DFT results

Calculations on Nb substituting for Zr (NbZr) in cubic Ba2O6SnZr [Fm-3m] (substitution level 1/4) with RPBE (remark: doubtful: the moment doesn't fit the electron count, so bands are partly filled on this k-mesh) yield a net magnetic moment of the simulation cell (spin only) of 0.778 μB and a largest atomic spin magnetic moment of 0.552 μB.
Calculations on the neutral Cu interstitial (Cu_i) in trigonal AlAs2Ga2P [P3m1] (24-atom simulation cell) with BLYP (remark: doubtful) yield a net magnetic moment of the simulation cell (spin only) of 0.270 μB and a largest atomic spin magnetic moment of 0.058 μB.
Calculations on P substituting for Se (PSe) (site 1 of 3) in trigonal Hf2Se6Zr [P-3m1] (substitution level 1/24) with PBEsol (remark: doubtful) yield a net magnetic moment of the simulation cell (spin only) of 0.277 μB and a largest atomic spin magnetic moment of 0.050 μB.
Calculations on Si substituting for Sb in HgSb2O6 [P-31m] (1 in 6) with PBE yield a net magnetic moment of the simulation cell (spin only) of 0.999 μB and a largest atomic spin magnetic moment of 0.087 μB.
With PBE, we obtain for a neutral missing N atom (VN) (site 4 of 6) in trigonal AlGa4InN6 [P3m1] (36-atom simulation cell) (remark: doubtful) a net magnetic moment of the simulation cell (spin only) of 0.123 μB and a largest atomic spin magnetic moment of 0.038 μB.
With PBE, we obtain for a neutral In vacancy in InGa3N4 [P63mc] (32-atom cell) a net magnetic moment of the simulation cell (spin only) of 2.995 μB and a largest atomic spin magnetic moment of 0.504 μB.
With PBE, we obtain for Al substituting for Si in Mg2SnSiN4 [I-4] (1 in 4) a net magnetic moment of the simulation cell (spin only) of 0.928 μB and a largest atomic spin magnetic moment of 0.072 μB.
Calculations on a neutral missing P atom (VP) (site 2 of 6) in rhombohedral Al4AsP3 [R3m] (48-atom simulation cell) with r2SCAN (remark: doubtful) yield a net magnetic moment of the simulation cell (spin only) of 0.334 μB and a largest atomic spin magnetic moment of 0.041 μB.
Calculations on Si substituting for Al (SiAl) (4-fold site) in trigonal Al2NP [P3m1] ((0001) biaxial strain ε∥ = -2% (ordered-cell indexing), 1 of 18 sublattice sites) with vdW-DF-cx (remark: doubtful: differences from other cells or methods may come from unequal k-meshes, smearings or other settings) yield a net magnetic moment of the simulation cell (spin only) of 0.003 μB and a largest atomic spin magnetic moment of 0.000 μB.
With PBE, we obtain for Sn substituting for In in InAlS3 [R32] (1 in 6) (remark: doubtful) a net magnetic moment of the simulation cell (spin only) of 0.247 μB and a largest atomic spin magnetic moment of 0.059 μB.
Calculations on a neutral missing Ga atom (VGa) in tetragonal GaP [I-4m2] (+1.2% biaxial strain in the (001) plane, 32-atom supercell) with LDA (remark: doubtful: the moment doesn't fit the electron count, so bands are partly filled on this k-mesh) yield a net magnetic moment of the simulation cell (spin only) of 1.701 μB and a largest atomic spin magnetic moment of 0.309 μB.
With r2SCAN, we obtain for Ag substituting for Mg in MgZnO2 [P-4m2] (1 in 8) a net magnetic moment of the simulation cell (spin only) of 1 μB and a largest atomic spin magnetic moment of 0.321 μB.
With PBEsol, we obtain for a neutral N vacancy (next to 1 Al, 1 Ga and 2 Sc) in Sc2GaAl3N6 [Cm] (36-atom cell) a net magnetic moment of the simulation cell (spin only) of 1 μB and a largest atomic spin magnetic moment of 0.074 μB.
With PBE, we obtain for Ru substituting for In (RuIn) (site 4 of 4) in monoclinic AlIn4P5 [Cm] (substitution level 1/12) (remark: doubtful) a net magnetic moment of the simulation cell (spin only) of 1 μB and a largest atomic spin magnetic moment of 0.431 μB.
Calculations on P substituting for Te (site 1 of 2) in In4Te2SeS [P3m1] (under -1% of biaxial strain in the (0001) plane (on the ordered crystal's own axes), 1 in 8) with PBE+D3(BJ) (remark: doubtful) yield a net magnetic moment of the simulation cell (spin only) of 0.188 μB and a largest atomic spin magnetic moment of 0.028 μB.
Calculations on vanadium substituting for Mo (next to 3 S and 3 Se) in trigonal Mo2S7SeW2 [P3m1] (25% V-doped) with optB86b-vdW+U yield a net magnetic moment of the simulation cell (spin only) of 0.961 μB and a largest atomic spin magnetic moment of 1.088 μB.
With PBEsol, we obtain for C substituting for N (CN) (next to 3 Al and 1 Sc) in monoclinic Al2GaN4Sc [Pm] (biaxially strained by +3% in the (010) plane ({11-20} in parent hexagonal indices), 1 out of 16 replaced) a net magnetic moment of the simulation cell (spin only) of 1 μB and a largest atomic spin magnetic moment of 0.388 μB.
With PBE, we obtain for a neutral missing N atom (VN) in cubic Al3GaN4 [P-43m] (32-atom simulation cell) a net magnetic moment of the simulation cell (spin only) of 1 μB and a largest atomic spin magnetic moment of 0.227 μB.
With BLYP+D3, we obtain for a neutral missing Ge atom (VGe) in phenacite-type Ge3N4 (28-atom simulation cell) a net magnetic moment of the simulation cell (spin only) of 4 μB and a largest atomic spin magnetic moment of 0.883 μB.
With PBE, we obtain for a neutral missing Ti atom (VTi) (site 2 of 2) in monoclinic GeO8Ti3 [P2/m] (48-atom simulation cell) (remark: doubtful) a net magnetic moment of the simulation cell (spin only) of 0.380 μB and a largest atomic spin magnetic moment of 0.025 μB.
Calculations on a neutral P vacancy (site 5 of 6) in InAl5P6 [P3m1] (48-atom cell) with PBE+D3(BJ) (remark: doubtful: the moment doesn't fit the electron count, so bands are partly filled on this k-mesh) yield a net magnetic moment of the simulation cell (spin only) of 0.777 μB and a largest atomic spin magnetic moment of 0.144 μB.
Calculations on Bi substituting for vanadium (Bi_V) in tetragonal Cr2O6V [P4_2/mnm] (substitution level 1/4) with PBEsol (remark: doubtful: the moment doesn't fit the electron count, so bands are partly filled on this k-mesh) yield a net magnetic moment of the simulation cell (spin only) of 19.33 μB and a largest atomic spin magnetic moment of 2.259 μB.
With PW91, we obtain for a neutral H interstitial in rock-salt NaF [Fm-3m] (32-atom cell) a net magnetic moment of the simulation cell (spin only) of 1 μB and a largest atomic spin magnetic moment of 0.566 μB.
With vdW-DF, we obtain for a neutral missing Al atom (VAl) (site 3 of 3) in monoclinic Al3N8Ta3 [Pm] (42-atom simulation cell) a net magnetic moment of the simulation cell (spin only) of 3 μB and a largest atomic spin magnetic moment of 0.739 μB.
With PBE, we obtain for a neutral Ru-on-Ge antisite defect (RuGe) in rhombohedral GeRu4Si3 [R3] (32-atom simulation cell) a net magnetic moment of the simulation cell (spin only) of 0.002 μB and a largest atomic spin magnetic moment of 0.001 μB.
Calculations on Ni substituting for Li (NiLi) in rhombohedral BiCl6Li [R-3] (substitution level 1/4) with WC yield a net magnetic moment of the simulation cell (spin only) of 1.072 μB and a largest atomic spin magnetic moment of 0.833 μB.
With PBEsol, we obtain for Al substituting for Si (AlSi) (site 1 of 2) in monoclinic GeO8Si3 [C2] (substitution level 1/6) a net magnetic moment of the simulation cell (spin only) of 1 μB and a largest atomic spin magnetic moment of 0.126 μB.
Calculations on a neutral As-on-Zn antisite defect (AsZn) in hexagonal AsKZn [P6_3/mmc] (24-atom simulation cell) with PBE+D3 (remark: doubtful: the moment doesn't fit the electron count, so bands are partly filled on this k-mesh) yield a net magnetic moment of the simulation cell (spin only) of 0.556 μB and a largest atomic spin magnetic moment of 0.087 μB.
Calculations on a neutral Ga-on-Te antisite defect (GaTe) (site 1 of 2) in trigonal Ga2SeTe [P3m1] (32-atom simulation cell) with LDA (remark: doubtful: the moment doesn't fit the electron count, so bands are partly filled on this k-mesh) yield a net magnetic moment of the simulation cell (spin only) of 0.622 μB and a largest atomic spin magnetic moment of 0.109 μB.
Calculations on a neutral P vacancy in LiZnP [F-43m] (24-atom cell) with r2SCAN (remark: doubtful) yield a net magnetic moment of the simulation cell (spin only) of 0.156 μB and a largest atomic spin magnetic moment of 0.009 μB.
Calculations on Hf substituting for Bi (HfBi) in rhombohedral BiF6Li [R-3] (substitution level 1/4) with PBEsol yield a net magnetic moment of the simulation cell (spin only) of 1 μB and a largest atomic spin magnetic moment of 0.144 μB.
Calculations on a neutral Si vacancy in α-quartz SiO2 [P3121] (27-atom cell) with LDA yield a net magnetic moment of the simulation cell (spin only) of 4 μB and a largest atomic spin magnetic moment of 0.589 μB.